DFT results

- Cs1 Ir1 O4 Rb2 in I-4m2: HLE16 calculated E_LUMO − E_HOMO 0.414 eV
- As1 B3 In3 P5 in P3m1, aluminum at the indium position (site 2 of 3), substitution level 1/9: r²SCAN density of states within about 0.4 eV of the Fermi energy 0.074 states/eV per atom
- ramsdellite titania in Pnma, hydrogen at the oxygen position (site 2 of 2), substitution level 1/16: GGA-PBEsol ΔE_sub 4.09 eV
- Ga1 Ni4 Sb1 Zr2 in C2/m: HISS calculated VBM–CBM gap 0.00 eV
- Mg2ScZn in P4mm, (110) surface, 17.8 Å film: vdW-DF (remark: doubtful: it includes the strain energy of another functional's geometry) surface formation energy 0.97 J/m²
- O5 Rh1 W1 in Pmma: PBEsol+DMFT largest long-lived d-shell local moment in the paramagnetic state 0.153 μB, largest instantaneous d-electron local moment 1.294 μB, quasiparticle mass enhancement 1.124
- Cd1 Cl6 K1 Sb1 in P312, neutral native potassium interstitial, pure-element reservoirs, 27-atom supercell: optB88-vdW (remark: doubtful: it includes the strain energy of another functional's geometry) energy of formation -0.95 eV
- Nb2 Si2 Ta1 in P4/mbm, (100) face, 13.4 Å slab: GGA-PBEsol surface formation energy 2.70 J/m²